Simulation summary

Q: What does r²SCAN+rVV10 give for BeZnTe₂ [Cm, monoclinic] (at 300 kelvin)?
A: The median mean free path of heat-carrying phonons is 180 nm, the median phonon group velocity (heat-carrying modes) is 2.1 km s⁻¹ and the median τ of heat-carrying phonons is 84 ps.

Task: estimate the r²SCAN+rVV10 result for Ga2S3 [I41md] (at 300 K).
Answer: median mean free path of heat-carrying phonons 85 nm, median phonon group velocity (heat-carrying modes) 2.4 km s⁻¹ and median τ of heat-carrying phonons 35 ps

Q: What does r2SCAN give for WC-type MoN (at 300 kelvin)?
A: The median mean free path of heat-carrying phonons is 22 nm, the median phonon group velocity (heat-carrying modes) is 4.2 km s⁻¹ and the median τ of heat-carrying phonons is 5.1 ps.

Q: What does r²SCAN+rVV10 give for La₂CaTe₄ [P2/m, monoclinic] (at 300 kelvin)?
A: The median mean free path of heat-carrying phonons is 26 nm, the median phonon group velocity (heat-carrying modes) is 1.4 km s⁻¹ and the median τ of heat-carrying phonons is 19 ps.

Q: What does r2SCAN give for SrBe3O4 [P-62c] (at 300 K)?
A: The median mean free path of heat-carrying phonons is 10 nm, the median phonon group velocity (heat-carrying modes) is 3.9 km s⁻¹ and the median τ of heat-carrying phonons is 2.6 ps.

Task: estimate the r2SCAN result for chalcopyrite Ga₀.₅Al₀.₅As [I-42d, tetragonal] (at 300 kelvin).
Answer: median mean free path of heat-carrying phonons 400 nm, median phonon group velocity (heat-carrying modes) 2.8 km s⁻¹ and median τ of heat-carrying phonons 140 ps

Q: What does r2SCAN give for thiospinel FeCo₂S₄ (at 600 kelvin)?
A: The median mean free path of heat-carrying phonons is 33 nm, the median phonon group velocity (heat-carrying modes) is 3.1 km s⁻¹ and the median τ of heat-carrying phonons is 9.3 ps.

Q: What does r²SCAN+rVV10 give for Sr₃As₂ [P-3m1, trigonal] (at 300 kelvin)?
A: The median mean free path of heat-carrying phonons is 8.3 nm, the median phonon group velocity (heat-carrying modes) is 2.5 km s⁻¹ and the median τ of heat-carrying phonons is 3.0 ps.

Task: estimate the r2SCAN result for Ti₃ZrPb₄O₁₂ [I4mm, tetragonal] (at 300 kelvin).
Answer: median mean free path of heat-carrying phonons 6.8 nm, median phonon group velocity (heat-carrying modes) 2.4 km s⁻¹ and median τ of heat-carrying phonons 4.4 ps

Q: What does r2SCAN give for Ruddlesden–Popper TiLaKO₄ (at 300 kelvin)?
A: The median mean free path of heat-carrying phonons is 14 nm, the median phonon group velocity (heat-carrying modes) is 3.1 km s⁻¹ and the median τ of heat-carrying phonons is 5.0 ps.

Task: estimate the r2SCAN result for M′-type TaNdO₄ (at 600 kelvin).
Answer: median mean free path of heat-carrying phonons 14 nm, median phonon group velocity (heat-carrying modes) 2.8 km s⁻¹ and median τ of heat-carrying phonons 4.5 ps

Task: estimate the r²SCAN+rVV10 result for Ba₂P₇I [P2₁/m, monoclinic] (at 300 kelvin).
Answer: median mean free path of heat-carrying phonons 19 nm, median phonon group velocity (heat-carrying modes) 1.8 km s⁻¹ and median τ of heat-carrying phonons 10 ps

Q: What does r2SCAN give for Mn₂P₂S₇ [C2, monoclinic] (at 300 kelvin)?
A: The median mean free path of heat-carrying phonons is 41 nm, the median phonon group velocity (heat-carrying modes) is 2.3 km s⁻¹ and the median τ of heat-carrying phonons is 18 ps.

Task: estimate the r²SCAN+U result for CrMgBO₄ [Pnma, orthorhombic] (at 300 kelvin).
Answer: median mean free path of heat-carrying phonons 52 nm, median phonon group velocity (heat-carrying modes) 4.9 km s⁻¹ and median τ of heat-carrying phonons 9.8 ps

Q: What does r2SCAN give for Li₆GdB₃O₉ [P2₁/c, monoclinic] (at 300 kelvin)?
A: The median mean free path of heat-carrying phonons is 20 nm, the median phonon group velocity (heat-carrying modes) is 3.0 km s⁻¹ and the median τ of heat-carrying phonons is 5.9 ps.

Task: estimate the r²SCAN+rVV10 result for CaSb₂Te₄ [R-3m, rhombohedral] (at 300 kelvin).
Answer: median mean free path of heat-carrying phonons 20 nm, median phonon group velocity (heat-carrying modes) 1.4 km s⁻¹ and median τ of heat-carrying phonons 13 ps

Task: estimate the r2SCAN result for Hf₃Ba₄O₁₀ [I4/mmm, tetragonal] (at 300 kelvin).
Answer: median mean free path of heat-carrying phonons 14 nm, median phonon group velocity (heat-carrying modes) 2.7 km s⁻¹ and median τ of heat-carrying phonons 5.7 ps

Q: What does r2SCAN give for Pt₂Sr₃O₆ [C2/c, monoclinic] (at 300 kelvin)?
A: The median mean free path of heat-carrying phonons is 29 nm, the median phonon group velocity (heat-carrying modes) is 2.4 km s⁻¹ and the median τ of heat-carrying phonons is 11 ps.

Q: What does r2SCAN give for GaLa₂N₃ [C2/c, monoclinic] (at 300 kelvin)?
A: The median mean free path of heat-carrying phonons is 30 nm, the median phonon group velocity (heat-carrying modes) is 2.8 km s⁻¹ and the median τ of heat-carrying phonons is 8.0 ps.

Q: What does r²SCAN+U give for double perovskite WMnBa₂O₆ [Fm-3m, cubic] (at 300 kelvin)?
A: The median mean free path of heat-carrying phonons is 12 nm, the median phonon group velocity (heat-carrying modes) is 2.5 km s⁻¹ and the median τ of heat-carrying phonons is 5.9 ps.

Q: What does r2SCAN give for ZnCrTiS4 [Imma] (at 600 K)?
A: The median mean free path of heat-carrying phonons is 73 nm, the median phonon group velocity (heat-carrying modes) is 3.2 km s⁻¹ and the median τ of heat-carrying phonons is 20 ps.

Q: What does r2SCAN give for ordered In₀.₅Ga₀.₅F₃ [R-3, rhombohedral] (at 300 kelvin)?
A: The median mean free path of heat-carrying phonons is 24 nm, the median phonon group velocity (heat-carrying modes) is 3.1 km s⁻¹ and the median τ of heat-carrying phonons is 8.0 ps.

Q: What does r²SCAN+U give for Ni2MnGeO6 [R3] (at 300 K)?
A: The median mean free path of heat-carrying phonons is 72 nm, the median phonon group velocity (heat-carrying modes) is 4.2 km s⁻¹ and the median τ of heat-carrying phonons is 14 ps.

Q: What does r2SCAN give for Pt₆Si₅ [P2₁/m, monoclinic] (at 600 kelvin)?
A: The median mean free path of heat-carrying phonons is 14 nm, the median phonon group velocity (heat-carrying modes) is 2.1 km s⁻¹ and the median τ of heat-carrying phonons is 6.0 ps.